ωB97M-V without VV10//ωB97X-D3(BJ) predicts that gaseous NbF5(thf) (name: pentafluoro(tetrahydrofuran)niobium) has a net dipole moment of 6.19 D.
transition-state theory on r2SCAN+rVV10 predicts that the reaction Ga(CH3)2* + H* → GaCH3* + CH4(g) (elimination from an adsorbed fragment; the group's CH3 leaves with the other site's H) at the two atoms of one dimer (Ge-Ga(CH3)2 and Ge-H) on H-terminated Ge(001)-(2×1) except at the reaction site (surface supercell of 2.56 nm²) (remark: not checked against measurements) has a log10 k (k in s⁻¹) at 300 °C of -2.0, a log10 k (k in s⁻¹) at 400 °C of 0.1 and a log10 k (k in s⁻¹) at 500 °C of 1.7.
DFT-r2SCAN predicts that brittle cleavage along a (0001) sheet of Pb solutes occupying Ru lattice sites in hexagonal ruthenium in P63/mmc, #194 (Γ_Pb = 3.95 nm⁻² (1 per 4 primitive 2D cells), cell charge q = 0, cleaved between atomic planes spaced by 2.13 Å) (remark: r2SCAN probably overstates the clean faces' magnetism) has a traction at a rigid opening displacement of 2.2 Å of 5.40 GPa.
r2SCAN on rescaled PBEsol geometries gives a free-standing 2.38 nm thick (0001) film of Co in P63/mmc (12 atomic layers) (remark: not checked against measurements) an energy ΔE above the bulk crystalline phase (T = 0 K) of 0.120 eV per atom and an excess energy normalized by the nominal surface area at 0 K of 2.18 J/m².
PBEsol ΔSCF on r2SCAN+rVV10 geometries gives an O atom (bonded to H and C, and to Hf of the surface; donating an H bond to O) of intact adsorbed iPrOH on hydroxylated monoclinic HfO2(-111), with 2.3 terminal OH, 2.3 bridging OH and 2.3 H2O per nm² (coverage 0.76 per nm²) (remark: not checked against measurements) an O 1s XPS chemical shift vs. O bonded to H and C in gaseous propan-2-ol of -0.55 eV.
rev-vdW-DF2//r2SCAN+rVV10 predicts that the etch step (*Ge)(*Si)GeF2 + HF(g) → (*Si)GeF3 + *GeH (HF breaking the Ge-Ge back bond; once the site has reacted with 1 F2) on Si0.5Ge0.5(100)(2×1) with two F per dimer (one on each atom) (Ge site (starting bonds F 1.72, F 1.78, Si 2.40, Ge 2.43 Å) whose 2.43 Å bond is broken, cell area 1.22 nm²) (remark: not checked against measurements; one random arrangement of the alloy) has an energy change on adsorption of the intact reactant (negative if bound) of -0.48 eV and a relative energy of the product (separated reactants = 0) of 0.14 eV.
DD-r2SCAN predicts that substitutional Mn on the Ga site complexed with substitutional O on the N site in wurtzite gallium nitride (lowest-energy structure taken separately for each charge) (remark: the pair may not be bound; not checked against measurements) has an ε(+2/+1) − E_v of 0.45 eV, a pressure coefficient of ε(+2/+1) − E_V of 2 meV/GPa and a pressure coefficient of E_C − ε(+2/+1) of 35 meV/GPa.
r2SCAN+rVV10//rev-vdW-DF2 gives SiH4* → SiH3* + H* on Co-precovered, Si-terminated CoSi2(111) (5.4 Co/nm²) (A = 1.12 nm²) (remark: not checked against measurements; may include the slab's own magnetism; an adsorbed state may be short-lived; it may split as it lands) a reaction energy at infinite separation of the adsorbed species of -1.39 eV.
HSE06 (relaxed in HSE06) predicts that hydrogen interstitial (H_i) in a-In-Ga-Mg-O with In:Ga:Mg = 1:1:1 (E_F at the CBM, referenced to ½H2) (remark: a learned potential made the glass; the activation energy is too high, to judge by measurements on In-Ga-Zn oxides) has a std. dev. over samples of the combined lowest formation energy and long-range migration barrier, charge +1 of 0.10 eV.
ωB97M-V/SMD//B3LYP-D4 predicts that the aqueous oxidation of the Ge-Ge bond of Ge(OH)3-GeH3 (a cluster model of germanium) by ClO⁻ (3 further explicit waters, etchant at 1 mol/L, one-step oxidation) (remark: this method missed its lab check; only the oxidant's O transfer was searched, and its Cl transfer may be much faster; ωB97M-V's barriers for Ge and SiGe are far above those from measured etch rates) has an in vacuo electronic energy contribution to the free energy of activation at 25 °C of -69.9 kJ/mol, a continuum solvation contribution to ΔG‡ at 25 °C of 74.5 kJ/mol, a zero-point vibrational energy (ZPVE) contribution to the Gibbs energy of activation at 25 °C of 12.7 kJ/mol, a finite-temperature enthalpy correction to the Gibbs free energy barrier (without ZPVE) at 25 °C of -4.0 kJ/mol and an entropic barrier −TΔS‡ at 25 °C of 67.1 kJ/mol.
HISS predicts that substitutional Al complexed with an O interstitial defect in silicon-I (spin-polarized, total moment 0 μB at charge state +1 and 1 μB at charge state 0) (remark: one charge is never the lowest (negative U); this method missed its lab check) has an ε(+1/0) − E_v of 0.43 eV and an E_c − ε(+1/0) of 1.00 eV.
PW6B95-D3(BJ)//ωB97X-D3(BJ) gives the gas-phase conversion of ScH2Cl to ScH3 via protonolysis by H2 with release of HCl (remark: the same calculation in ωB97M-V missed its lab check on transition metals' reaction enthalpies) a heat of reaction ΔH at 298 K of 223.5 kJ/mol.
DFT-PBEsol predicts that S randomly substituted for Ir in cubic iridium in Fm-3m, #225 (5.8 defects per 100 lattice sites) (remark: not fully relaxed) has a N(E_F) of 0.90 states/(eV atom).
RPBE//rev-vdW-DF2 predicts that the dissociation of adsorbed CH3CH2I into adsorbed C2H5 and I on (CH3)3CN-precovered Mo(110) (2.9 (CH3)3CN per nm²) (A = 1.75 nm²) (remark: any barrier to entering the layer is left out) has a transition-state level on the energy profile, with the gas-phase reactant as zero of 1.07 eV.
r2SCAN-D4//ωB97X-D3(BJ) gives the gas-phase protolysis Cu(dmap)2 + H2O2 → Cu(dmap)(OOH) + Hdmap (Hdmap: 1-dimethylamino-2-propanol, dmap: 1-dimethylamino-2-propoxide) (remark: the same calculation in ωB97M-V missed its lab check on transition metals' reaction enthalpies) a heat of reaction ΔH at 298 K of 58.8 kJ/mol.
r2SCAN+rVV10 gives substitutional Mn on the Bi site in rhombohedral bismuth selenide in R-3m, #166 a Bader charge of the Mn atom in charge state +1 of 1.19 e, a Bader charge of the Mn atom in charge state 0 of 1.20 e and a Bader charge of the Mn atom in charge state -1 of 1.16 e.
LAK on r2SCAN geometries predicts that an O atom (bonded to 4 In; 3.43 Å from the defect) at interstitial H (charge +1; as a hydroxyl; nearest metals In at 2.5 Å, In at 2.6 Å, In at 2.6 Å, In at 3.0 Å and In at 3.4 Å) in amorphous In2O3 (remark: such values missed their lab check; a learned potential made the glass) has a ¹⁷O NMR quadrupolar coupling parameter C_Q of 1.12 MHz.
HSE06 on r2SCAN geometries predicts that an O atom (bonded to 2 Ga and 1 Zn; 2.84 Å from the defect) at interstitial H (charge -1; as H on metal; nearest metals Zn at 1.7 Å, Ga at 1.7 Å, Zn at 2.8 Å, Ga at 3.1 Å and Ga at 3.1 Å) in amorphous GaZnO_x (Ga/Zn = 5/1) (remark: such values missed their lab check; a learned potential made the glass; usually not the lowest form at this charge) has a ¹⁷O NMR quadrupolar coupling parameter C_Q of 6.26 MHz.
LAK on r2SCAN geometries predicts that an O atom (bonded to 1 Ga and 3 Zn; 2.71 Å from the defect) at interstitial H (charge +1; as a hydroxyl; nearest metals Zn at 2.5 Å, Ga at 2.5 Å, Zn at 2.5 Å, Zn at 2.6 Å and Ga at 2.8 Å) in amorphous GaZnO_x (Ga/Zn = 1/1) (remark: such values missed their lab check; a learned potential made the glass; includes a lasting rearrangement of the glass) has a ¹⁷O NMR quadrupolar coupling parameter C_Q of -2.31 MHz.
rev-vdW-DF2 predicts that Ti(CH2)Cl3 on the Si/Ti-terminated C54 TiSi2(131) surface (a < b < c setting) (remark: some starts fell apart, so it may be short-lived) has a q_Bader(ads) of -1.69 e, a work function change upon adsorption at one adsorbate per 1.11 nm² of 0.26 eV and a highest-frequency harmonic mode of the adsorbate of 2989 cm⁻¹.
r2SCAN+rVV10 on rescaled rev-vdW-DF2 geometries gives outward F diffusion at the N-terminated (10-11) surface of ε-TaN (1.2 F/nm², most stable site at 2.15–4.3 Å depth → most stable site at depth ≤ 2.15 Å) (remark: not checked against measurements; the saddle leads to a state with a displaced host atom) an overall activation energy (no ZPE) of 2.79 eV.
r2SCAN on HSE06 geometries gives substitutional F on the O site complexed with substitutional Hf on the Zr site in baddeleyite (zirconia) (charge 0, spin 1/2, on the O site with 3 Zr at a mean 2.09 Å, about C1 symmetry, nucleus: Zr with 7 O at 2.07 to 2.26 Å, 3.39 Å from the atom with the most spin) (remark: hardly checked against measurements for such a metal; much of the isotropic part may be the PAW potential's error; the isotropic part is numerically unsure by about 3 MHz; the orbital term is left out, and may be large; the isotropic part lacks core polarization; in a test radical the isotropic part was over 25% off the all-electron value) an isotropic hyperfine parameter a for zirconium-91 of -3.33 MHz.
RPBE//r2SCAN+rVV10 predicts that the reaction O-Fe(C5H5)* + N2H4 → O-Fe(NHNH2)* + CpH (co-reactant's ligand exchange; following O-H* + FeCp2 → O-Fe(C5H5)* + CpH; the grafted Fe is bonded to one O and one OH of the surface) on α-cristobalite SiO2(101) with 4.9 single silanols per nm² (1.63 nm² cell) (remark: not checked against measurements) has an energy of adsorption before reaction, with negative values for bound states of -0.66 eV, an energy of the separated products relative to the separated reactants of 0.51 eV, an E_rxn at the most stable site found (separated products vs. separated reactants) of 0.49 eV, an energy change from separated reactants to products still adsorbed on the surface of -0.06 eV and a product desorption energy of 0.56 eV.
RPBE gives a normal Si-O bond in the near-interface region of SiO2 on Si-strained Si0.75Ge0.25(001) (0.8 Å into the amorphous SiO2 from interface 1, total charge 0, reaction: among the atoms of Si-O + HCl, a step that breaks Cl-H and forms Si-Cl and O-H) (remark: one path at one site in one model; a more direct path may be much lower; not checked against measurements) a ΔE_TS vs. neutral site + HCl(g) of 2.54 eV.